- monoclinic hafnia, tantalum interstitial, overall spin moment 1 μB when the defect charge is -2, 0 μB when it is -3: HISS (remark: one charge is never the lowest (negative U); such values missed their lab check) vertical electron photoionization energy of the defect in charge state -3 1.02 eV